First-principles data

GGA-PBEsol run on Mo3O3N in P63/m finished: formation energy = -1.35 eV per atom
r²SCAN run on KBiTi2O6 in Pma2 finished: formation energy = -2.67 eV per atom
r2SCAN+U run on K2TiW3O12 in Pn-3m finished: formation energy = -2.38 eV per atom
r²SCAN run on VCrAlGe in F-43m finished: formation energy = -0.12 eV per atom